DFT results

| formula | symmetry | system | functional | remark | result | measured |
|---|---|---|---|---|---|---|
| rhombohedral ordered Ge0.75Si0.25O2 | R-3, #148 | ε_[1-100] = +0.8%, uniaxial | rigid-ion Morse (force field) | - | E_strain 0.510 meV/atom; uniaxial stress (tension positive) 2.435 GPa | - |
| triclinic SnSi2GeO8 | P1, #1 | - | rigid-ion Morse (force field) | - | cell volume per atom 17 A^3/atom | - |
| orthorhombic iron monoantimonide | Cmcm, #63 | - | DFT-LDA | - | magnetic moment per atom 0.0 Bohr magnetons per atom | - |
| HfSnS2Se2 | Pm | +2% uniaxial strain along [001] | PBE+D3(BJ) | - | E_strain 2.640 meV/atom; uniaxial stress (tension positive) 1.772 GPa | - |
| Co6Pd | C2/m | +2.4% biaxial strain in the (001) plane, other dimensions held | GGA-PBEsol | - | average nearest-neighbor distance ⟨dNN⟩ 2.431 Å; shortest Pd nearest-neighbour distance 2.561 Å; maximum distance from Pd to its first-shell neighbors 2.588 Å | - |
| orthorhombic KAgAlF5 | Pmmm, #47 | +2.25% [001]/[100] shear strain | rSCAN | - | calculated minimum direct energy gap 3.817 eV | - |
| diopside (calcium magnesium disilicate) | C2/c, #15 | +2% equibiaxial strain in (001), other strain components zero | r²SCAN | - | direction-averaged hole mass mh (harmonic mean) 1.977 m_e | - |
| Mg2AuCu3 | R-3m | - | EAM (force field) | - | cell volume per atom 16 A^3/atom | - |
| orthorhombic RuTiV2O8 | Imm2, #44 | - | PW91 | - | electronic density of states near the Fermi level (within about 0.4 eV) 0.333 states/eV per atom | - |
| monoclinic GeSn2N4 | Pm, #6 | - | HSE06@PBE | - | calculated energy band gap 1.4 eV | - |
| wurtzite AlAs | P63mc | on the lattice of GaAs | PBE0@PBE | - | calculated minimum direct energy gap 3.198 eV | unstrained AlAs (zincblende, F-43m): smallest direct gap 3.14 eV (300 K, transmission) |
| orthorhombic PdAu7 | Cmmm, #65 | - | GGA-PBEsol | - | electronic density of states near the Fermi level (within about 0.2 eV) 0.327 states/eV per atom | - |
| phenacite-type trigermanium tetranitride | - | - | PBE+D3 | - | cell volume per atom 13 A^3/atom | - |
| CuSbF2Br2 | P4mm | - | DFT-LDA | - | calculated energy band gap 0.0 eV | - |
| tetragonal NaCa2Ta3O10 | P4/mmm, #123 | - | r²SCAN | - | electron effective mass 0.43 m_e | - |
| tetragonal SrBeTiPb2 | P4/nmm, #129 | +1.5% equibiaxial strain in (001), other strain components zero | MS2 | doubtful | magnetic moment per atom 0.4 Bohr magnetons per atom | - |